Simulation summary

Calculations on a Zn atom (bonded to 4 O at 1.85 to 2.19 Å) in amorphous In-Zn-O with In:Zn = 1:3 (defect-free, quenched sample 6) with HSE06 on r2SCAN geometries (remark: such values missed their lab check; a learned potential made the glass; the sign means little, as η is near 1) yield a nuclear quadrupole coupling constant C_Q of ⁶⁷Zn of -29.7 MHz.
With HISS, we obtain for V_N near the Si3N4/GaN interface on the polar faces of GaN (1.8 Å into the amorphous Si3N4 from interface 2, the N face, (000-1), of GaN against Si3N4, at a site bonded to 3 Si) (remark: one site in one model; shallow levels aren't counted) a stable defect charge at E_F − E_V = 0, with E_V that of GaN of 3 e and a stable charge state for the Fermi level at the GaN conduction band minimum of -1 e.
With PBEsol on HSE06 geometries, we obtain for the lanthanum–fluorine complex (La_Hf–F_O) in zircon-type hafnium silicate (charge -1, spin 1/2, about Cs symmetry) (remark: this charge is never the stable one) a N↑ − N↓ summed over all F atoms of 0.00 electrons, a N↑ − N↓ summed over all Hf atoms of 0.09 electrons, a N↑ − N↓ summed over all La atoms of 0.00 electrons, a N↑ − N↓ summed over all O atoms of 0.42 electrons and a N↑ − N↓ summed over all Si atoms of 0.49 electrons.
Calculations on the bond-breaking step MoOCl4* → MoCl4* + oxygen adatom on molybdenum (110) with a preadsorbed CO density of 5.3 nm⁻² (1.12 nm² cell) with harmonic transition-state theory on RPBE//rev-vdW-DF2 (remark: a pose with a barely broken bond is lower; an adsorbed state may be short-lived; it may split as it lands; the saddle has no imaginary mode on a rigid slab; the layer rearranges into a higher form than its reference, and a lower one may exist; may be too fast, as any rise to the separated fragments isn't counted; further bonds break past the saddle) yield a lg(k_fwd/s⁻¹) at 200 °C of 12.4, a lg(k_fwd/s⁻¹) at 300 °C of 12.3 and a lg(k_fwd/s⁻¹) at 400 °C of 12.3.
With B3LYP-D4/C-PCM, we obtain for the AlCl2(H2O)-SbH2 + H2O2 intermediate of aqueous Al-Sb bond oxidation (cluster model of AlSb) (3 further explicit waters, etchant at 1 mol/L, multistep oxidation; at this point: with the bond whole and a new group other than water on the metal) an Al–Sb(leaving group) distance of 2.694 Å.
With RPBE at r2SCAN's lattice, we obtain for the hydrogen–phosphorus complex (H_i–P_Te) in cubic zinc telluride (charge 0, C3v symmetry, local vibrational mode: the highest of 7 found about its light atoms, mainly a stretch of P-H) (remark: the defect has a further local mode, which wasn't calculated) a harmonic frequency calculated in the 64-atom host supercell with one k-point of 2223 cm⁻¹.
Calculations on CH2NCH adsorbed on the Pt(111) surface with RPBE//rev-vdW-DF2 (remark: the same calculation in rev-vdW-DF2 missed its lab check) yield an energy of formation from CH4(g), NH3(g) and H2(g) of 3.50 eV.
Calculations on N on P's site next to a vacancy of Ga in zinc-blende GaP (space group F-43m) (charge -2, spin 1/2, about C1 symmetry, nucleus: Ga with 4 P at 2.34 to 2.38 Å, 2.34 Å from the atom with the most spin) with hybrid DFT (HSE06) yield a spin-up minus spin-down electron count in the atom's Voronoi cell of 0.006 electrons, a s-orbital spin population in the atom's PAW sphere of -0.003 electrons, a p contribution to the site's PAW-sphere spin magnetisation of -0.002 electrons and a d-orbital spin population in the atom's PAW sphere of 0.007 electrons.
With DFT (r2SCAN), we obtain for a dangling-bond center Ga2In≡As• with added F near the interface of Al2O3-capped In0.5Ga0.5As(110) (0.6 Å into the In0.5Ga0.5As from interface 1, the upper (110) face of In0.5Ga0.5As against Al2O3) (remark: one site in one model; the defect moves or rebonds away from this site; the site was built around H, so may be tight; a lower structure may be missing; the passivant doesn't stay bonded at the defect; its depth differs with its charge; not checked against measurements) a dissociation energy for release of a free F atom, defect charge q = -1 in both initial and final states of 4.71 eV, a binding energy with respect to free atomic fluorine (positive if favorable) for a Fermi level at the In0.5Ga0.5As valence band edge of 5.02 eV, an energy released on binding a free F atom with the Fermi level in the middle of the In0.5Ga0.5As band gap of 5.11 eV and a binding energy relative to an isolated F atom with the Fermi level at the conduction band minimum of In0.5Ga0.5As (positive = bound) of 5.21 eV.
With binary-encounter-Bethe (BEB) theory on Hartree-Fock orbitals with an ωB97M-V threshold, we obtain for gaseous GeEt3 (name: triethylgermanium) (remark: this method missed its lab check) a maximum total electron-impact ionization cross section of 20.5 Å².
Calculations on Sc substituting for one Al atom in the first atomic layer of Al-terminated γ-TiAl(110) (indices of the four-atom cell) with rev-vdW-DF2 yield a vertical position of Sc above the clean surface's outermost atoms of 0.40 Å, a Sc off-centering distance of 0.40 Å, a shortest Sc–Al distance of 2.91 Å, a shortest Sc–Ti distance of 3.01 Å, a q_Bader(Sc) of 1.02 e and a max. host atom displacement of 0.08 Å.
With RPBE, we obtain for the vacancy–cobalt complex (V_Ni–Co_Ni) in fcc nickel (in the lowest form on its migration path) a local magnetic moment on the solute atom of 1.8 μB and a change in total magnetic moment due to the defect of 0.5 μB.